Crystal & Space group & Theory & Transparency bandwidth above the lowest plasmon energy [eV] & Width of the hyperbolic energy window [eV] & Chroma √(a*² + b*²) & Perceptual lightness L* & a* & CIELAB yellow-blue coordinate b* \\
\hline
YSeS & P4/nmm & r2SCAN & 0.00 & 2.04 & 47 & 76 & 5 & 47 \\